zinc occupying germanium or silicon sites at the interface of silicon grown on (001)-oriented Si0.75Ge0.25 (1.66×10¹⁴ cm⁻²) was studied in HSE06 (remark: the alloy is an ordered stand-in), where its relative energy (Si site in bulk-like Si0.75Ge0.25 vs. main interface site) equals 0.07 eV, its energy on the Si site in the third Si0.75Ge0.25 atomic layer relative to the main interface site equals 0.00 eV, its energy at the Si site in the second atomic layer of Si0.75Ge0.25 relative to the main interface site equals 0.01 eV and its energy change on moving the impurity from the main interface site to a substitutional site in the silicon interior equals 0.33 eV.
Within r2SCAN, C in place of Ge at the interface of NiGe(212) on Ge(001) (1.55×10¹⁴ per cm²) (remark: another sort of site lies lower; the contact is strongly strained; a lone dopant may differ; an idealized interface; this method failed its lab check) is found to have an energy change on moving the impurity from the main interface site to a substitutional site in the germanium interior of 0.55 eV, an energy change on moving the dopant from the main interface site to the Ge lattice site in the seventh atomic layer on the Ge side of 0.46 eV, an E(Ge site, 3rd atomic layer of Ge) − E(main interface site) of 0.26 eV, a substitutional impurity energy in the first atomic plane of germanium, referenced to the principal interfacial site of 0.46 eV, an energy at the Ge site in the second atomic layer of NiGe relative to the main interface site of 0.00 eV and a relative energy (Ge site in bulk-like NiGe vs. main interface site) of 0.89 eV.
Se in place of N at the interface of Pd(001) on GaN(0001) (1.42×10¹⁴ per cm²) was studied in HSE06 (remark: a lone dopant may differ; an idealized interface; the same calculation in r2SCAN failed its lab check on Si and Ge), where its relative energy (N site in bulk-like GaN vs. main interface site) equals 2.59 eV, its relative energy E_rel at the nitrogen site in the 4th atomic plane of GaN (main interface site as reference) equals 1.42 eV and its energy at the N site in the second atomic layer of GaN relative to the main interface site equals 0.00 eV.
Se-for-N substitution at the Pt/GaN interface, Pt(001) on GaN(0001) (1.42×10¹⁴ cm⁻²) was studied in HSE06 (remark: a lone dopant may differ; an idealized interface; the same calculation in r2SCAN failed its lab check on Si and Ge), where its relative energy (N site in bulk-like GaN vs. main interface site) equals 2.42 eV, its relative energy E_rel at the nitrogen site in the 4th atomic plane of GaN (main interface site as reference) equals 1.25 eV and its energy at the N site in the second atomic layer of GaN relative to the main interface site equals 0.00 eV.
Within HSE06, arsenic substituted for germanium or silicon at the interface of Si0.75Ge0.25 grown on Si(001) (1.69×10¹⁴ cm⁻²) (remark: the alloy is an ordered stand-in) is found to have an energy change on moving the impurity from the main interface site to a substitutional site in the silicon interior of 0.01 eV, an E(Si site, 3rd atomic layer of Si) − E(main interface site) of 0.00 eV, an energy difference ΔE (substitutional site in the 2nd Si atomic plane minus main interfacial site) of 0.00 eV and a relative energy (Ge site in bulk-like Si0.75Ge0.25 vs. main interface site) of -0.02 eV.
Within r2SCAN, Bi in place of Si at the interface of NiSi(001) on Si(001) (1.12×10¹⁴ per cm²) (remark: the contact is strongly strained; a lone dopant may differ; an idealized interface; this method failed its lab check) is found to have an energy change on moving the impurity from the main interface site to a substitutional site in the silicon interior of 1.43 eV, an energy change on moving the dopant from the main interface site to the Si lattice site in the seventh atomic layer on the Si side of 1.19 eV, an E(Si site, 3rd atomic layer of Si) − E(main interface site) of 0.52 eV, an energy difference ΔE (substitutional site in the 2nd Si atomic plane minus main interfacial site) of 0.07 eV, a substitutional impurity energy in the first atomic plane of silicon, referenced to the principal interfacial site of 0.00 eV and an energy at the Si site in the second atomic layer of NiSi relative to the main interface site of 0.07 eV.
Within r2SCAN, N in place of Si at the interface of Ti5Si3(0001) on Si(111) (1.95×10¹⁴ per cm²) (remark: another sort of site lies lower; the contact is strongly strained; a lone dopant may differ; an idealized interface; this method failed its lab check) is found to have an energy change on moving the impurity from the main interface site to a substitutional site in the silicon interior of 4.18 eV, a ΔE (main interface site → interstitial site in Si interior) of 3.90 eV, a substitutional dopant energy in the sixth silicon atomic layer from the interface, referenced to the primary interface site of 3.96 eV, an E(Si site, 3rd atomic layer of Si) − E(main interface site) of 3.58 eV, a substitutional impurity energy in the first atomic plane of silicon, referenced to the principal interfacial site of 2.01 eV and an energy at the Si site in the second atomic layer of Ti5Si3 relative to the main interface site of 0.00 eV.
Within r2SCAN, CoSi2(001)/Si(001) interface, sevenfold-coordinated structure, with La substituted for Co (1.69×10¹⁴ cm⁻²) (remark: another sort of site lies lower; the contact is strongly strained; an idealized interface; this method failed its lab check) is found to have an interface Co-site substitution energy relative to the main interface site of 0.00 eV, an energy at an interstitial site in the interface with respect to the main interfacial site of -0.06 eV, a relative energy (Co site in bulk-like CoSi2 vs. main interface site) of 5.19 eV and a relative energy (Si site in bulk-like CoSi2 vs. main interface site) of 4.86 eV.
Bi in place of Ge at the interface of NiGe(001) on Ge(001) (1.03×10¹⁴ per cm²) was studied in HSE06 (remark: the contact is strongly strained; an idealized interface; the same calculation in r2SCAN failed its lab check), where its energy change on moving the impurity from the main interface site to a substitutional site in the germanium interior equals 1.47 eV, its E(Ge site, 3rd atomic layer of Ge) − E(main interface site) equals 0.58 eV, its substitutional impurity energy in the first atomic plane of germanium, referenced to the principal interfacial site equals 0.12 eV, its energy on the Ge site in the third NiGe atomic layer relative to the main interface site equals 0.00 eV and its relative energy (Ge site in bulk-like NiGe vs. main interface site) equals 1.35 eV.
Within r2SCAN, Cl interstitial at the ZrSi2/Si interface with ZrSi2(010) ∥ Si(001) (1.69×10¹⁴ cm⁻²) (remark: another sort of site lies lower; the contact is strongly strained; a lone dopant may differ; an idealized interface; this method failed its lab check) is found to have a ΔE (main interface site → interstitial site in Si interior) of 2.73 eV, an energy at an interstitial site in the interface with respect to the main interfacial site of 0.00 eV, an energy at the Si site in the second atomic layer of ZrSi2 relative to the main interface site of -0.47 eV, a relative energy (Si site in bulk-like ZrSi2 vs. main interface site) of 0.55 eV and an energy change on moving from the main interface site to an interstitial site in the interior of ZrSi2 of 1.12 eV.
Ge in place of Si at the interface of SiO2 on Si(110), graded model (1.59×10¹⁴ per cm²) was studied in HSE06 (remark: energies inside the oxide are probably several eV too high; an idealized interface; this method failed its lab check), where its energy change on moving the impurity from the main interface site to a substitutional site in the silicon interior equals 0.11 eV, its energy difference ΔE (substitutional site in the 2nd Si atomic plane minus main interfacial site) equals 0.00 eV and its relative energy (Si site in bulk-like SiO2 vs. main interface site) equals 3.87 eV.
B in place of Ge or Si at the interface of Si0.75Ge0.25 on Si(001) (1.69×10¹⁴ per cm²) was studied in HSE06 (remark: the alloy is an ordered stand-in), where its energy change on moving the impurity from the main interface site to a substitutional site in the silicon interior equals 0.11 eV, its substitutional impurity energy in the first atomic plane of silicon, referenced to the principal interfacial site equals 0.04 eV, its energy at the Si site in the second atomic layer of Si0.75Ge0.25 relative to the main interface site equals 0.00 eV and its relative energy (Si site in bulk-like Si0.75Ge0.25 vs. main interface site) equals -0.03 eV.